DFT results

[r²SCAN] orthorhombic Ni₂Ge₃ (Pnma, No. 62): ΔE_f = -0.12 eV atom⁻¹
[r²SCAN] triclinic AlNb₂Ta₈ (P-1, No. 2): ΔE_f = -0.05 eV atom⁻¹